Computed values

rev-vdW-DF2 run on CH2C(CH2)NH2 adsorbate on Cu(111) finished: net QTAIM charge on the adsorbate = -0.18 e, Δφ on adsorption at 0.9 nm² per adsorbate = -1.10 eV, top harmonic vibrational frequency of the adsorbed species = 3483 cm-1
rev-vdW-DF2 run on Hf/N-terminated HfN(100) with adsorbed Hf(NH2)I2 finished: net QTAIM charge on the adsorbate = -0.54 e, Δφ on adsorption at 1.03 nm² per adsorbate = 0.62 eV, top harmonic vibrational frequency of the adsorbed species = 3408 cm-1
r2SCAN+rVV10 run on CH3F on clean Ru(0001), 0.99 intact molecules per nm² finished: net atoms-in-molecules (Bader) charge on the adsorbate = -0.03 e, change in surface work function due to the adsorbate = -0.70 eV
r2SCAN+rVV10 run on SiMe3(NMe2) adsorbed on hydroxylated monoclinic HfO2(001), with 7.6 bridging OH per nm², 0.95 intact molecules per nm² finished: net atoms-in-molecules (Bader) charge on the adsorbate = 0.08 e, vacuum-level change caused by the adsorbate = -0.73 eV
rev-vdW-DF2 run on SiH2SiH2 adsorbed on Si-terminated TiSi2(111) (Strukturbericht C54) finished: net QTAIM charge on the adsorbate = -0.17 e, Δφ on adsorption at 1.36 nm² per adsorbate = 0.01 eV, top harmonic vibrational frequency of the adsorbed species = 2111 cm-1
r2SCAN+rVV10 run on C2H2 on the bare p(2×2)-reconstructed Ge(100) surface with buckled dimers, 0.78 intact molecules per nm² (remark: some Bader basins are ill defined) finished: net atoms-in-molecules (Bader) charge on the adsorbate = -0.68 e
rev-vdW-DF2 run on CH2CC adsorbate on Ir(211) finished: net QTAIM charge on the adsorbate = -0.53 e, Δφ on adsorption at 1.09 nm² per adsorbate = -0.31 eV, top harmonic vibrational frequency of the adsorbed species = 3098 cm-1
rev-vdW-DF2 run on Al(CH3)3Cl adsorbed on Al-terminated Al3Ta(110) finished: net QTAIM charge on the adsorbate = -0.90 e, Δφ on adsorption at 1.4 nm² per adsorbate = 0.64 eV, top harmonic vibrational frequency of the adsorbed species = 3009 cm-1
r2SCAN+rVV10 run on SiH4 adsorbed on hydroxylated monoclinic ZrO2(-111), with 2.3 terminal OH, 2.3 bridging OH and 2.3 H2O per nm², coverage 0.75 per nm², intact finished: net atoms-in-molecules (Bader) charge on the adsorbate = 0.02 e, vacuum-level change caused by the adsorbate = -0.07 eV
r2SCAN+rVV10 run on bromine adatom on a free-standing MoS2 monolayer, coverage of 0.72 nm⁻² finished: net atoms-in-molecules (Bader) charge on the adsorbate = -0.23 e, vacuum-level change caused by the adsorbate = 0.39 eV, absolute value of the Hirshfeld magnetic moment on the adsorbate = 0.55 μB
rev-vdW-DF2 run on CH3OH* on Cl-precovered Rh(111), 7.0 Cl nm⁻², in-plane cell area 1.01 nm² finished: net QTAIM charge on the adsorbate = 0.08 e, ΔΦ (after minus before adsorption) = -0.36 eV, top harmonic vibrational frequency of the adsorbed species = 3077 cm-1
r2SCAN+rVV10 run on SiH2Cl2 on bare wurtzite-structured ZnO(10-10), 0.75 intact molecules per nm² (remark: partly dissociated, with a bond stretched by over 18%; a bond of the surface opens) finished: net atoms-in-molecules (Bader) charge on the adsorbate = 0.22 e, vacuum-level change caused by the adsorbate = 0.30 eV
rev-vdW-DF2 run on SiBr2N(CH3)2 adsorbate on TaSi2(10-12), Si-terminated finished: net QTAIM charge on the adsorbate = -0.59 e, Δφ on adsorption at 1.53 nm² per adsorbate = -0.25 eV, top harmonic vibrational frequency of the adsorbed species = 3055 cm-1
r2SCAN+rVV10 run on benzene adsorbed on bare Mo(110), 0.89 intact molecules per nm² finished: net atoms-in-molecules (Bader) charge on the adsorbate = -0.97 e, change in surface work function due to the adsorbate = -0.73 eV
r2SCAN+rVV10 run on atomic F adsorbed on fluorinated hexagonal La2O3(0001), with 15.0 F per nm², coverage of 0.83 nm⁻² (remark: one of several forms of this termination; the surface is metastable, as it has a lower form; a bond of the surface opens) finished: net atoms-in-molecules (Bader) charge on the adsorbate = -0.80 e, vacuum-level change caused by the adsorbate = -0.11 eV, absolute value of the Hirshfeld magnetic moment on the adsorbate = 0.00 μB
rev-vdW-DF2 run on OH adsorbed on θ-CuAl2(001) with Al termination finished: net QTAIM charge on the adsorbate = -0.96 e, Δφ on adsorption at 1.46 nm² per adsorbate = -0.21 eV, top harmonic vibrational frequency of the adsorbed species = 3577 cm-1
r2SCAN+rVV10 run on NH3 adsorbed on α-cristobalite SiO2(101) with 4.9 Si-H per nm², coverage 0.61 per nm², intact finished: net atoms-in-molecules (Bader) charge on the adsorbate = 0.01 e, vacuum-level change caused by the adsorbate = -0.18 eV
rev-vdW-DF2 run on CH3CHCH adsorbed on tetragonal MoSi2(110) with mixed Mo/Si termination finished: net QTAIM charge on the adsorbate = -0.99 e, Δφ on adsorption at 1.25 nm² per adsorbate = -0.17 eV, top harmonic vibrational frequency of the adsorbed species = 3008 cm-1
rev-vdW-DF2 run on (CH3)3CN adsorbate on W(110) finished: net QTAIM charge on the adsorbate = -0.96 e, Δφ on adsorption at 1.14 nm² per adsorbate = -0.59 eV, top harmonic vibrational frequency of the adsorbed species = 3010 cm-1
r2SCAN+rVV10 run on SOCl2 adsorbed on Si(100)-(2×1), with one OH and one H on each dimer, and every OH on the same side of the row, coverage 0.85 per nm², intact (remark: at best metastable, as a reacted form is lower in r2SCAN+rVV10) finished: net atoms-in-molecules (Bader) charge on the adsorbate = -0.05 e, vacuum-level change caused by the adsorbate = 0.13 eV
r2SCAN+rVV10 run on SiH2 on unpassivated NiSi(010) in Pnma notation (short axis = b), 0.89 intact molecules per nm² (remark: the thin slab distorts; the surface is metastable, as it has a lower form; at best metastable, as a reacted form is lower in r2SCAN+rVV10; a bond of the surface opens) finished: net atoms-in-molecules (Bader) charge on the adsorbate = 0.16 e, change in surface work function due to the adsorbate = 0.08 eV
rev-vdW-DF2 run on Zn(C2H5) adsorbate on Co(0001) finished: net QTAIM charge on the adsorbate = 0.18 e, Δφ on adsorption at 0.85 nm² per adsorbate = -0.28 eV, top harmonic vibrational frequency of the adsorbed species = 3002 cm-1
rev-vdW-DF2 run on CH3CCHCCH2/PtSi(011), Si-terminated, axes b < a < c finished: net QTAIM charge on the adsorbate = -1.27 e, Δφ on adsorption at 1.58 nm² per adsorbate = -0.41 eV, top harmonic vibrational frequency of the adsorbed species = 3104 cm-1
rev-vdW-DF2 run on CNH2 adspecies on the Si termination of tetragonal WSi2(112) finished: net QTAIM charge on the adsorbate = -1.42 e, Δφ on adsorption at 1.24 nm² per adsorbate = -0.35 eV, top harmonic vibrational frequency of the adsorbed species = 3498 cm-1
rev-vdW-DF2 run on CHOH adsorbate on Mo5Si3(110), Si-terminated finished: net QTAIM charge on the adsorbate = -0.88 e, Δφ on adsorption at 1.01 nm² per adsorbate = -0.31 eV, top harmonic vibrational frequency of the adsorbed species = 3426 cm-1
r2SCAN+rVV10 run on MeSH adsorbed on Si0.5Ge0.5(100)-(2×1), with one H on each dimer atom, 0.82 intact molecules per nm² (remark: one random arrangement of the alloy) finished: net atoms-in-molecules (Bader) charge on the adsorbate = -0.02 e, vacuum-level change caused by the adsorbate = 0.32 eV
r2SCAN+rVV10 run on atomic F adsorbed on fluorinated anatase TiO2(001), with 4.7 terminal F per nm², coverage 0.78 per nm² (remark: distant slab atoms move, so it may depend on the cell's size; the real surface's reconstruction is left out) finished: net atoms-in-molecules (Bader) charge on the adsorbate = -0.60 e, vacuum-level change caused by the adsorbate = 0.07 eV, absolute value of the Hirshfeld magnetic moment on the adsorbate = 0.00 μB
r2SCAN+rVV10 run on SiH2(NHtBu)2 adsorbed on amorphous InGaZnO4 with 6.9 OH per nm², 0.43 intact molecules per nm² (remark: one small patch, and a learned potential made the glass; the surface is metastable, as it has a lower form; a bond of the surface opens) finished: net atoms-in-molecules (Bader) charge on the adsorbate = 0.26 e, vacuum-level change caused by the adsorbate = -0.09 eV
rev-vdW-DF2 run on BN adsorbate on Al3Ti(110), Al-terminated finished: net QTAIM charge on the adsorbate = -2.62 e, Δφ on adsorption at 1.4 nm² per adsorbate = 0.07 eV, top harmonic vibrational frequency of the adsorbed species = 1093 cm-1
rev-vdW-DF2 run on Sc(Me-amd)2 adsorbed on Sc/Si-terminated ScSi(010) (axes c < a < b), Me-amd: N,N'-dimethylacetamidinate (remark: the program warned about an electronic state) finished: net QTAIM charge on the adsorbate = -0.90 e, Δφ on adsorption at 1.6 nm² per adsorbate = -0.48 eV, top harmonic vibrational frequency of the adsorbed species = 3057 cm-1
r2SCAN+rVV10 run on N(ads) on bare GaAs(110), atomic adsorption, coverage of 0.74 nm⁻² (remark: a bond of the surface opens) finished: net atoms-in-molecules (Bader) charge on the adsorbate = -1.47 e, vacuum-level change caused by the adsorbate = -0.06 eV, absolute value of the Hirshfeld magnetic moment on the adsorbate = 0.22 μB
rev-vdW-DF2 run on atomic C adsorbed on Si-terminated MnP-type RhSi(011) (axes b < a < c) finished: net QTAIM charge on the adsorbate = -1.67 e, Δφ on adsorption at 1.58 nm² per adsorbate = 0.09 eV, top harmonic vibrational frequency of the adsorbed species = 770 cm-1